Calculated properties

According to ωB97M-V//ωB97X-D3(BJ), the gas-phase dissociation MoMe → Mo + CH3 (remark: not checked against measurements) has a bond cleavage energy at 0 K of 2.07 eV.
According to r2SCAN+rVV10, the etch step (*O)SiF3 + HF(g) + NH3(g) → *OH + NH3(g) + SiF4(g) (HF breaking the last Si-O back bond, with NH3 as the proton's relay; once the site has reacted with 1 HF) on a-SiO2 surface at a coverage of 4.1 F nm⁻² (at the Si that starts bonded to F at 1.56, F at 1.57, F at 1.57 and O at 1.61 Å, whose 1.61 Å bond breaks, 1.45 nm² cell) (remark: one patch of a glass that a learned potential made; one site of one small amorphous model; the saddle covers only a later part of the step; the surface is metastable, as it has a lower form; charges from the smooth valence density) has a net Bader charge on the O atom involved in the reaction at the transition state of -1.50 e, a net Bader charge on the Si atom involved in the reaction at the transition state of 3.29 e, a net Bader charge on the F atom involved in the reaction at the transition state of -0.84 e and a net Bader charge on the N atom involved in the reaction at the transition state of -1.31 e.